First-principles data

Cu2MnBr6, sheet, +1.5% biaxial strain in its plane by PBE → magnetic moment per atom 0.3 μB per atom
InSbNi$_2$O$_6$ (space group R3) by PBE+U → magnetic moment per atom 0.0 μB per atom
YFe$_2$ (space group P6$_3$/mmc), under biaxial strain of +2.25% in the (0001) plane by PBEsol → magnetic moment per atom 1.0 μB per atom; vs expt.: unstrained YFe2 (cubic, Fd-3m): saturation moment per atom = 0.967 μB (magnetization)
Ti2MnNb6O21 (space group Cm) by r²SCAN → magnetic moment per atom 0.1 μB per atom
Cr$_2$Se$_3$ (chromium(III) selenide) (space group R$\bar{3}$), +2.25% strain applied along the [0001] axis by PBEsol → magnetic moment per atom 0.0 μB per atom
HfMnSi$_2$ (space group Pmn2$_1$) by r²SCAN → magnetic moment per atom 0.5 μB per atom
Li$_3$Cr$_2$Zn$_3$ (space group P4mm), under biaxial strain of +1.5% in the (001) plane by PBEsol → magnetic moment per atom 1.0 μB per atom
Li$_2$Mn$_2$Al$_2$O$_7$ (space group P$\bar{3}$1c) by r²SCAN → magnetic moment per atom 0.6 μB per atom
HfVCSi (space group R3m) by WC (remark: doubtful: the smearing may have much effect on the result) → magnetic moment per atom 0.0 μB per atom
MnFeCo (space group P3m1) by LDA → magnetic moment per atom 0.0 μB per atom
ZrFeAl (space group Amm2) by PBE → magnetic moment per atom 0.4 μB per atom
MgVPCl (space group P4/mmm), -2.25% equibiaxial strain in (001), other strain components zero by LDA (VWN) → magnetic moment per atom 0.0 μB per atom
MnCoSeTe (space group P3m1) by r²SCAN → magnetic moment per atom 1.5 μB per atom
K$_2$SrNiN$_6$O$_{12}$ (space group Fm$\bar{3}$), at a pressure of 4.5 GPa by PBEsol → magnetic moment per atom 0.1 μB per atom
NiWO$_4$ (nickel tungstate) (space group P2/c), uniaxial [100] strain of +3%, laterally clamped by PBEsol (remark: not the ground state) → magnetic moment per atom 0.3 μB per atom
VNb$_2$CN$_2$ (space group I4mm) by PBE → magnetic moment per atom 0.1 μB per atom
LiFeS$_2$O$_8$ (space group C2/m), at a pressure of 4 GPa by PBEsol → magnetic moment per atom 0.4 μB per atom
Fe$_2$PtNi$_2$ (space group R$\bar{3}$m) by r²SCAN → magnetic moment per atom 1.5 μB per atom
Li$_2$NiZrO$_4$ (space group C2/m), -2.4% strain applied along the [010] axis by PW91 → magnetic moment per atom 0.2 μB per atom
GeMo2SnTe6 (space group R3), -1.5% biaxial strain in the (0001) plane by rev-vdW-DF2 → magnetic moment per atom 0.4 μB per atom
hcp thulium (space group P6$_3$/mmc), under biaxial strain of -3% in the (0001) plane by PBE → magnetic moment per atom 1.2 μB per atom; vs expt.: unstrained Tm (P63/mmc): saturation moment per atom = 7.14 μB
HfTiVTe$_6$ (space group P3m1) by optB88-vdW → magnetic moment per atom 0.1 μB per atom
Mn$_6$AgZnN$_2$ (space group P4/mmm), uniaxial [110] strain of +3%, laterally clamped by LDA → magnetic moment per atom 0.9 μB per atom
perovskite yttrium chromite, under biaxial strain of -1% in the (100) plane by PBEsol (remark: not the ground state) → magnetic moment per atom 0.6 μB per atom